CuPt4Al5 in P4/m; GGA-PBEsol; DOS within ~0.2 eV of E_F 0.318 states/eV per atom
SnSi2 in #74, -2.25% biaxial strain in the (001) plane, other dimensions held; optB88-vdW; DOS within ~0.2 eV of E_F 0.132 states/eV per atom